| Compound | Symmetry | Functional | Bulk elastic modulus [GPa] | experiment |
|---|---|---|---|---|
| Pd2HfIn | Fm-3m | LDA | 178 | - |
| orthorhombic hafnium sulphate (Hf(SO4)2) | Pnma | r2SCAN+rVV10 | 95 | - |
| rhombohedral Hf3TaC4 | R-3m | r2SCAN | 269 | - |
| orthorhombic Zn2Al4Si5O18 | Cccm | r2SCAN | 139 | - |
| orthorhombic NaAgPdSe2 | Cmc21 | r2SCAN | 49 | - |
| tetragonal MnFeAl | P4/nmm | r2SCAN | 108 | - |
| LiSbTe2 | R-3m | r2SCAN+rVV10 | 35 | - |
| cubic Mg3Ni2Ga | Fd-3m | r2SCAN | 87 | - |
| tetragonal ReAlGe | P4/nmm | r2SCAN+rVV10 | 210 | - |
| Fe5Pt | Cmmm | r2SCAN | 196 | - |
| orthorhombic ordered Mg0.5Cd0.5Se | Pmn21 | r2SCAN+rVV10 | 52 | - |
| VCu | P4/nmm | r2SCAN | 171 | - |
| orthorhombic Y2Cu2Hg | Cmmm | r2SCAN | 78 | - |
| CuAl2S4 | Fd-3m | r2SCAN | 94 | - |
| rhombohedral calcium tin oxide (CaSnO3) | R-3 | r2SCAN | 138 | CaSnO3 (GdFeO3-type perovskite, Pnma): bulk modulus 163 GPa (isothermal, from high-pressure compression) |
| orthorhombic K2PdSe2 | Immm | r2SCAN+rVV10 | 34 | - |